Computed values

crystal & symmetry & functional & remark & structural energy difference ΔE relative to the hcp phase [meV atom⁻¹] \\
\hline
Co & No. 227 & WC & doubtful: it includes the strain energy of another functional's geometry & 224.9 \\